First-principles data

## NaBaSbS3 (P21/c), holes
r²SCAN + SOC results
peak τ-scaled power factor σS²/τ at 300 K: 4.6 ×10¹⁰ W/(m K² s)
peak τ-scaled power factor σS²/τ at 600 K: 9.1 ×10¹⁰ W/(m K² s)
peak τ-scaled power factor σS²/τ at 900 K: 11 ×10¹⁰ W/(m K² s)

## MgBeTe₂ (Pmn2₁)
r²SCAN+rVV10 and r²SCAN results
peak electromechanical coupling k² of the shear thickness mode: 0.2 %
maximum effective transverse piezoelectric coefficient e_31,f: 0.07 C/m²
maximum thin-film energy harvesting figure of merit: 0.06 GPa

## orthoferrite SmFeO₃
r²SCAN+U results
root-mean-square displacement of Sm along one axis at 298 K: 0.068 Å
root-mean-square displacement of Fe along one axis at 298 K: 0.062 Å
root-mean-square displacement of O along one axis at 298 K: 0.076 Å

## Sr₂ZnO₃ (C2/c), 300 K
r2SCAN results
κ_L along a in a single 100 nm grain: 1.4 W/mK
single-grain lattice thermal conductivity κ_l (b axis, 100 nm grain): 1.8 W/mK
c-axis lattice thermal conductivity of a single 100 nm grain: 1.9 W/mK